Calculated properties

| Crystal | Space group | measured | Method | Result |
|---|---|---|---|---|
| FeO₃Sr₂ | Immm | FeO3Sr2 (phase not stated): ordered moment 3.1 μB (for Fe) | r2SCAN+U+rVV10 | largest site-resolved magnetic moment 3.36 Bohr magnetons; saturation magnetisation μ_0M_s 0.00 T; E(lowest non-FM order) − E(FM) -82 meV per magnetic atom |
| HSc₂ | P3̄m1 | - | PBE | largest site-resolved magnetic moment 0.27 Bohr magnetons; saturation magnetisation μ_0M_s 0.10 T; magnitude of the spin polarization at the Fermi level 54 %; E(lowest non-FM order) − E(FM) 1 meV per magnetic atom |
| CaFeO3 | R-3c | - | r2SCAN | mass density 4.54 g/cm^3; cohesive energy 5.32 eV/atom; electronic DOS g(E_F) 0.183 per eV per atom |
| Tl2LuYO4 | P3m1 | - | HSE06+D3 | calculated lowest direct bandgap 2.74 eV; calculated E_g (with SOC) 2.57 eV; mass density 9.38 g/cm^3; energy above the convex hull of competing phases 39 meV per atom |